[HSE06] Ge₂TeSe (space group R3m): theoretical lowest direct bandgap = 0.90 eV
[r2SCAN+rVV10] KAcPo2 (space group P4/mmm): ΔEf = -1.36 eV atom⁻¹
[r2SCAN+rVV10] alpha-TiO (space group C2/m) (remark: the magnetic order is undecided): maximum magnetic moment on an individual atom = 0.20 Bohr magnetons, saturation magnetic polarisation Js = 0.00 T, absolute value of the spin polarization at EF = 0.0 %, E(lowest non-FM order) − E(FM) = -2 meV per magnetic atom
[HSE06] La₂BiO₄Br (space group P4mm): theoretical energy gap = 2.86 eV
[HSE06] Na₂Pd(CN)₄ (space group I-4) (remark: without LO-TO splitting): maximum zone-center phonon frequency (no LO-TO splitting) = 2270 cm-1
[a learned potential, at 300 K with vibrations, on a structure that the potential relaxed and DFT didn't] Sm₂CuCoO₆ (space group R-3): MLIP atomic volume at 300 K with phonon contributions = 10.93 A^3/atom
[r2SCAN+D4] AsSeCl (space group P2₁/c): density ρ = 3.92 g/cm3, decomposition energy ΔEd (compound minus competing phases) = 19 meV atom⁻¹
[r2SCAN, of the electrons alone, at long wavelengths] MgS₃ (space group Fdd2): n = 2.442, double refraction = 0.571
[r2SCAN] Ba2BiScO5 (space group I4mm): net spin moment = 0.00 μB/atom
[r2SCAN+rVV10] NaBI₄ (space group Cmcm): mean atomic volume = 36.1 A^3/atom
[phonons at Γ and the response to a field (r2SCAN+rVV10)] Ba2AsI (space group R-3m): static relative permittivity supplied to AMSET = 11.7, effective phonon energy for polar optical scattering = 18 meV
[r2SCAN] Ta₉Cd₂C₉ (space group I4/mmm): density ρ = 13.24 g/cm3, cohesive energy of the solid = 7.65 eV atom⁻¹, DOS(EF) = 0.288 per eV per atom
[r2SCAN, of the electrons alone] RbNaZnTe₂ (space group Cccm): double refraction = 0.142, n = 2.213
[r2SCAN] PtSi2 (space group Fm-3m): theoretical energy gap = 0.00 eV
[r2SCAN] K₂MoO₄ (space group C2/m): ΔEf = -2.28 eV atom⁻¹ [measured: formation enthalpy -1497.9 kJ/mol]
[PBEsol] HgNb₃S₆ (space group P-6m2): density ρ = 5.84 g/cm3, DOS(EF) = 0.57 per eV per atom
[r2SCAN] alpha-PbO2-type TiO₂: density ρ = 4.33 g/cm3, decomposition energy ΔEd (compound minus competing phases) = 8 meV atom⁻¹, cohesive energy of the solid = 6.77 eV atom⁻¹ [measured: density 4.37 g/cm³ (srilankite); TiO2 (phase not stated): cohesive energy 1916 kJ/mol (atomization enthalpy from thermochemical formation enthalpies)]
[PBEsol] ZnAl₂S₄ (space group I-4): density ρ = 2.88 g/cm3 [measured: ZnAl2S4 (wurtzite, P63mc): density 2.63 g/cm³ (prepared at 1100 C, pycnometry)]
[HSE06] Sc₂Se₃ (space group Fddd): mean atomic volume = 24.2 A^3/atom
[r2SCAN+rVV10] ZnGaAsTe (space group Cc): net spin moment = 0.00 μB/atom
[r2SCAN+D4] Li3BiSeBr4 (space group R3m): electron effective mass = 0.41 m_e
[r2SCAN] SrNiGe₃ (space group I4mm): room-temperature resistivity = 20.1 uOhm cm
[HSE06+D3] LuYCBr₂ (space group P3m1): theoretical energy gap = 1.53 eV
[r2SCAN] LuNbB4 (space group P6/mmm): net spin moment = 0.00 μB/atom